Calculated properties

With GFN1-xTB (tight binding), we obtain for indium(III) phosphide (InP) (+2% biaxial strain in the (110) plane) an energy relative to the unstrained cell of 7.379 meV/atom and a mean in-plane stress, positive in tension of 2.213 GPa.